DFT results

Calculations on YScMn2CSi2 (Cm, No. 8) with PBEsol+DMFT yield a maximum PM-phase persistent d-shell moment of 0.862 Bohr magnetons, a maximum equal-time d-shell moment of 2.131 Bohr magnetons and a ratio of the quasiparticle effective mass to the band mass of 1.817. With PBEsol+DMFT, we obtain for the (001) surface of GdTiO3 (Pnma) (10.7 Å film) a maximum PM-phase persistent d-shell moment of 0.617 Bohr magnetons, a maximum equal-time d-shell moment of 1.364 Bohr magnetons and a ratio of the quasiparticle effective mass to the band mass of 2.284. With PBEsol+DMFT, we obtain for FeCu2In4 (Fmmm, No. 69) a maximum PM-phase persistent d-shell moment of 1.693 Bohr magnetons, a maximum equal-time d-shell moment of 2.185 Bohr magnetons and a ratio of the quasiparticle effective mass to the band mass of 3.829. Calculations on P substituting for N (site 5 of 7) in Hf3Zr3TiN7 (I4mm) (14.3% P) with PBEsol+DMFT yield a maximum PM-phase persistent d-shell moment of 0.113 Bohr magnetons and a maximum equal-time d-shell moment of 1.410 Bohr magnetons.